Calculated properties

## Zr3Si3N8 (R3)
DFT-PBEsol results
atomic volume: 11.7 Å3/atom